Simulation summary

At the r2SCAN+rVV10 level, AgCd2GaTe4 (I-4, No. 82) shows a bulk modulus of 46 GPa.

According to r2SCAN+U, Ba16Co15VO48 (P-1, No. 2) has a bulk modulus of 94 GPa.